[PET-MAD-S 1.6 (machine-learned potential)] ordered Sn0.25Si0.25Ge0.5 [Fmm2, orthorhombic], (010) surface plane, 14.8 Å thick hydrogen-passivated film: surface energy relative to the bulk and H2 molecules = 0.533 J/m²
[PET-OMAD-S (machine-learned potential)] germanium-I, (001) surface plane, 10.1 Å thick hydrogen-passivated film: surface energy relative to the bulk and H2 molecules = 0.543 J/m²